First-principles data

[PET-MAD-S 1.6 (machine-learned potential)] calcium palladium boride Ca2Pd6B (space group Fm-3m): min. optical phonon freq. at Γ (imag. as negative) = 82.66 1/cm
[PET-OMAD-S+D3(BJ) (machine-learned potential)] Ga5PAs2Sb2 (space group I-4m2): min. optical phonon freq. at Γ (imag. as negative) = 48.03 1/cm
[HSE06+D3(BJ)] C29H23OP (space group Cc), 1 GPa: min. optical phonon freq. at Γ (imag. as negative) = 33.83 1/cm
[PET-OMat-S+D3(BJ) (machine-learned potential)] CaPdCl6 (space group R-3m): min. optical phonon freq. at Γ (imag. as negative) = -60.02 1/cm
[r²SCAN] iron platinum aluminum carbide Fe2PtAlC (space group P4/mmm) (remark: doubtful): min. optical phonon freq. at Γ (imag. as negative) = -68.18 1/cm
[HSE] rubidium potassium mercury telluride RbKHgTe (space group F-43m): min. optical phonon freq. at Γ (imag. as negative) = 36.11 1/cm
[GGA-PBEsol] Ge1 In4 Sb2 Se1 (space group I-42m): min. optical phonon freq. at Γ (imag. as negative) = 37.83 1/cm
[MACE-MPA-0 (machine-learned potential)] Al1 C1 N4 Zr4 (space group Imm2): min. optical phonon freq. at Γ (imag. as negative) = -223.8 1/cm
[PET-OMat-S+D3(BJ) (machine-learned potential)] In2SeS (space group R3m): min. optical phonon freq. at Γ (imag. as negative) = 37.03 1/cm
[SevenNet-0 (machine-learned potential)] tantalum ruthenium oxide TaRu3O8 (space group R-3): min. optical phonon freq. at Γ (imag. as negative) = 49.25 1/cm
[MACE-MPA-0 (machine-learned potential)] Zn2SiAs3 (space group Cm): min. optical phonon freq. at Γ (imag. as negative) = 56.59 1/cm
[GGA-PBEsol] Sc-Hf-Ga compound ScHfGa4 (space group F-43m): min. optical phonon freq. at Γ (imag. as negative) = 61.81 1/cm, optical reflectance for 589 nm light = 61.29 %, refractive index at a wavelength of 589 nm = 4.584, extinction coefficient κ (λ = 589 nm) = 4.023, refractive index at a wavelength of 193 nm = 0.941, extinction coefficient κ (λ = 193 nm) = 2.662
[GGA-PBEsol] TiNb2WC4 (space group R3m): min. optical phonon freq. at Γ (imag. as negative) = 89.01 1/cm
[MACE-MPA-0 (machine-learned potential)] C1 Ge4 Si4 Sn1 (space group I-4m2): min. optical phonon freq. at Γ (imag. as negative) = 42.46 1/cm
[rVV10] S2 Se4 Sn2 Ta1 (space group Cm): min. optical phonon freq. at Γ (imag. as negative) = 41.76 1/cm
[GGA-PBEsol] Fe-Rh-Pt-Au compound FeRhPtAu5 (space group Pmm2): min. optical phonon freq. at Γ (imag. as negative) = 62.17 1/cm
[PET-MAD-S 1.6 (machine-learned potential)] TiSn3S4Te4 (space group C2): min. optical phonon freq. at Γ (imag. as negative) = 46.16 1/cm
[PET-OMat-S (machine-learned potential)] In1 La1 Se1 Te1 (space group R3m): min. optical phonon freq. at Γ (imag. as negative) = 46.55 1/cm
[MACE-MPA-0 (machine-learned potential)] Ta-Mn-Hg compound Ta3Mn8Hg (space group P3m1): min. optical phonon freq. at Γ (imag. as negative) = 60.26 1/cm
[PET-OMat-S (machine-learned potential)] GaAl4N2P3 (space group R3m): min. optical phonon freq. at Γ (imag. as negative) = 67.39 1/cm
[GGA-PBEsol] Cr-Mn-Ni compound CrMn2Ni (space group Fm-3m) (remark: doubtful): min. optical phonon freq. at Γ (imag. as negative) = 225.7 1/cm
[PET-OMAD-S (machine-learned potential)] niobium rhodium thallium antimonide Nb2Rh2TlSb (space group I-42d): min. optical phonon freq. at Γ (imag. as negative) = 70.94 1/cm
[GGA-PBEsol] ordered K0.5Na0.5AlGe (space group P4mm), 8 GPa: min. optical phonon freq. at Γ (imag. as negative) = 79.39 1/cm
[PET-OMat-S (machine-learned potential)] hafnium cobalt silicide Hf2Co3Si4 (space group P-3m1): min. optical phonon freq. at Γ (imag. as negative) = 70.12 1/cm